{"compound": "process Hf(NH)Br2(a) → Hf(HBr)NBr(a) at the Hf/N-terminated HfN(100) surface", "method": "r²SCAN+rVV10//rev-vdW-DF2", "remark": "this method puts whole depositions too far uphill; the program warned about an electronic state", "reaction energy with each species adsorbed separately [eV]": 3.12}
{"compound": "low-density amorphous InGaZnO4 (5.24 g/cm³)", "system": "O atom (bonded to 1 In and 2 Zn; to 1 In, 1 Ga and 2 Zn without the defect; 2.93 Å from the defect) at interstitial H (charge -1; as H on metal; nearest metals Ga at 1.5 Å, Zn at 2.7 Å, Ga at 2.8 Å, Ga at 3.0 Å and In at 3.0 Å)", "method": "r2SCAN", "remark": "not checked against measurements; a learned potential made the glass; usually not the lowest form at this charge; without the cell's charged background, about 0.2 eV higher per unit of positive charge; with the core hole its sign may differ", "O 1s binding energy shift in the initial-state approximation, relative to the O mean in the pristine film [eV]": -0.36, "initial-state O 1s core-level shift (CLS) from the same atom's binding energy in the pristine structure [eV]": -0.09}